DFT results

1. NiPdSi2(100) (#31), 5.1 Å thick film: PET-OMat-S (machine-learned potential) surface energy 1.3 J/m²
2. Hf2Ga(101) (#140), 4.2 Å thick film: PET-OMat-S (machine-learned potential) surface energy 1.7 J/m²
3. CoNiSi2(010) (#26), 17.3 Å thick film: DFT-LDA (remark: doubtful: it includes the strain energy of another functional's geometry) surface energy 3.6 J/m²
4. ordered Hf0.5Ti0.5Si(100) (#31), 7.4 Å thick film: GGA-PBE (remark: doubtful: it includes the strain energy of another functional's geometry) surface energy 1.9 J/m²